First-principles data

| Crystal | Space group | System | experimental value | Functional | Remark | Calculated VBM–CBM gap [eV] |
|---|---|---|---|---|---|---|
| Ba2SmInTe5 | Cmc21 | on the r2SCAN+rVV10 structure | - | mTASK | 4f levels left out | 1.7 |
| Ba<sub>3</sub>Sr<sub>2</sub>Ti<sub>5</sub>O<sub>15</sub> | C2/m | - | Ba0.6Sr0.4TiO3 (alloy, Pm-3m): optical gap 3.1 eV (ceramic, UV-vis absorption) | AM05 | - | 1.8 |
| orthorhombic zinc silicon nitride | - | on the r2SCAN structure | - | HISS | - | 5.8 |
| InGaO<sub>3</sub> II | - | on the r2SCAN structure | InGaO3 (β-Ga2O3 type, C2/m): band gap 3.3 eV (approximate) | G0W0@PBE | - | 3.3 |